{"compound": "RhSbS4", "space_group": "C2/m", "method": "r2SCAN+rVV10", "effective electron mass along c* [m_0]": 1.7, "electron effective mass along [010] [m_0]": 2.3, "electron effective mass along [100] [m_0]": 6.2}
{"compound": "Rb2PbSn2S4", "space_group": "C2/m", "method": "r2SCAN+rVV10", "electron effective mass along [010] [m_0]": 0.32, "electron effective mass m* along a direction tilted 4° from the reciprocal axis a* [m_0]": 0.45, "electron mass 4° off the c-axis [m_0]": 1.6}
{"compound": "Na₂ZnCl₂F₂", "space_group": "#12", "method": "r2SCAN", "electron effective mass along [010] [m_0]": 0.39, "electron m* at 10° relative to [10−1] [m_0]": 0.48, "electron m* at 27° relative to [101] [m_0]": 0.53}
{"compound": "Fe5Ti3O12", "space_group": "P1", "method": "r2SCAN+U", "electron m* at 19° relative to [11−1] [m_0]": 12, "electron m* at 20° relative to [1−10] [m_0]": 15, "electron m* at 12° relative to [101] [m_0]": 23}
{"compound": "Mg₂PaPuO₈", "space_group": "#65", "method": "r2SCAN", "electron m* (∥ c) [m_0]": 4.6, "electron effective mass along [010] [m_0]": 30, "electron effective mass along [100] [m_0]": 31}
{"compound": "CsK2AgO", "space_group": "P4/mmm", "method": "r2SCAN+rVV10", "mn* parallel to the (001) plane [m_0]": 0.60, "electron m* (∥ c) [m_0]": 0.28}
{"compound": "Bi₃SbO₇", "space_group": "#20", "method": "r2SCAN", "electron m* (∥ c) [m_0]": 0.34, "electron effective mass along [010] [m_0]": 0.68, "electron effective mass along [100] [m_0]": 1.2}
{"compound": "Ca3MgU2N6", "space_group": "C2/m", "method": "r2SCAN", "electron m* (∥ c) [m_0]": 0.70, "electron effective mass along [010] [m_0]": 2.1, "electron effective mass perpendicular to the bc plane [m_0]": 2.1}
{"compound": "C10H12MoO2S4", "space_group": "P-1", "method": "r2SCAN+rVV10", "electron m* at 4° relative to [1−1−1] [m_0]": 2.8, "electron effective mass m* along a direction tilted 21° from the reciprocal axis a* [m_0]": 5.1}
{"compound": "RbH₅", "space_group": "#12", "method": "r2SCAN", "electron m* at 13° relative to [10−1] [m_0]": 0.25, "electron effective mass along [010] [m_0]": 0.86, "electron m* at 18° relative to [101] [m_0]": 1.5}
{"compound": "Na2CuSbS3", "space_group": "P21/c", "method": "r2SCAN", "electron mass 4° off the a-axis [m_0]": 0.13, "electron effective mass along [010] [m_0]": 1.6, "electron m* at 4° relative to the a–b plane normal [m_0]": 2.1}
{"compound": "Na₃Fe₂SnO₆", "space_group": "#5", "method": "r2SCAN+U", "electron effective mass along [010] [m_0]": 10, "electron effective mass along [100] [m_0]": 28}
{"compound": "Cs₂YbBrCl₃", "space_group": "#107", "method": "r2SCAN+rVV10", "mn* parallel to the (001) plane [m_0]": 0.40, "electron m* (∥ c) [m_0]": 0.43}
{"compound": "C8H9NO3", "space_group": "P21", "method": "r2SCAN+rVV10", "electron effective mass m* along a direction tilted 4° from the reciprocal axis a* [m_0]": 2.2, "electron effective mass along [010] [m_0]": 2.2, "electron mass 4° off the c-axis [m_0]": 11}
{"compound": "SrLaAsS", "space_group": "#160", "method": "r2SCAN+rVV10", "mn* parallel to the (001) plane [m_0]": 0.38, "electron m* (∥ c) [m_0]": 0.36}
{"compound": "C₈H₂₀AgBiI₅N", "space_group": "#2", "method": "r2SCAN+rVV10", "electron m* at 16° relative to [101] [m_0]": 1.5, "electron m* at 11° relative to [110] [m_0]": 5.2, "electron m* at 14° relative to [1−1−1] [m_0]": 8.1}
{"compound": "NaAg2PuBr6", "space_group": "R-3", "method": "r2SCAN+rVV10", "electron m* (∥ c) [m_0]": 38}
{"compound": "CsNa(SH)2", "space_group": "I4/m", "method": "r2SCAN", "mn* parallel to the (001) plane [m_0]": 0.41, "electron m* (∥ c) [m_0]": 0.40}
{"compound": "C₇H₁₁ClN₂OS", "space_group": "#5", "method": "r2SCAN+rVV10", "electron effective mass perpendicular to the bc plane [m_0]": 13, "electron effective mass along [010] [m_0]": 20, "electron m* (∥ c) [m_0]": 47}
{"compound": "Na(O2)F2", "space_group": "P-1", "method": "r2SCAN+rVV10", "electron m* at 6° relative to [10−1] [m_0]": 1.1, "effective electron mass at 6° to the b* axis [m_0]": 12, "electron mass 32° off the a-axis [m_0]": 27}
{"compound": "K₄P₂₁I", "space_group": "#63", "method": "r2SCAN+rVV10", "electron m* (∥ c) [m_0]": 0.59, "electron effective mass along [010] [m_0]": 0.96, "electron effective mass along [100] [m_0]": 3.1}
{"compound": "C₁₁H₂₀Cl₃GaN₂", "space_group": "#2", "method": "r2SCAN+rVV10", "electron effective mass me* (18° off the b-axis) [m_0]": 4.1, "electron effective mass m* along a direction tilted 10° from the reciprocal axis a* [m_0]": 7.4, "electron mass 13° off the c-axis [m_0]": 12}
{"compound": "C₉H₁₂N₂O₄", "space_group": "#4", "method": "r2SCAN+rVV10", "electron effective mass along [010] [m_0]": 2.3, "electron effective mass along [100] [m_0]": 6.3}
{"compound": "C₃H₆O₂", "space_group": "#14", "method": "r2SCAN+rVV10", "electron effective mass along [010] [m_0]": 1.7, "electron mass 6° off the c-axis [m_0]": 1.9, "electron effective mass m* along a direction tilted 6° from the reciprocal axis a* [m_0]": 10}
{"compound": "PuSI", "space_group": "#59", "method": "r2SCAN+rVV10", "electron effective mass along [010] [m_0]": 2.6, "electron effective mass along [100] [m_0]": 8.8, "electron m* (∥ c) [m_0]": 50}
{"compound": "SrBi₄Fe₅O₁₅", "space_group": "#1", "method": "r2SCAN+U", "electron mass 5° off the a-axis [m_0]": 0.75, "electron effective mass me* (3° off the b-axis) [m_0]": 2.3}
{"compound": "scheelite-type AgIO₄", "method": "r2SCAN", "mn* parallel to the (001) plane [m_0]": 0.37, "electron m* (∥ c) [m_0]": 0.40}
{"compound": "cristobalite-type BAsO₄", "method": "r2SCAN", "mn* parallel to the (001) plane [m_0]": 0.71, "electron m* (∥ c) [m_0]": 0.62}
{"compound": "NpTiCl6", "space_group": "C2/m", "method": "r2SCAN+U+rVV10", "[101]-direction electron mass [m_0]": 0.67, "electron m* at 2° relative to [10−1] [m_0]": 5.6, "electron effective mass along [010] [m_0]": 6.8}
{"compound": "Rb₂LiMnBr₅", "space_group": "#36", "method": "r2SCAN+U+rVV10", "electron effective mass along [100] [m_0]": 0.46, "electron effective mass along [010] [m_0]": 0.90, "electron m* (∥ c) [m_0]": 1.2}
{"compound": "KCuPd2F8", "space_group": "P-1", "method": "r2SCAN", "electron m* at 4° relative to [1−10] [m_0]": 5.0, "electron m* at 6° relative to the a–b plane normal [m_0]": 12, "electron m* at 6° relative to [110] [m_0]": 25}
{"compound": "C7H6F2", "space_group": "P21/c", "method": "r2SCAN+rVV10", "electron effective mass along [100] [m_0]": 1.5, "electron effective mass along [010] [m_0]": 3.3, "effective electron mass along c* [m_0]": 6.3}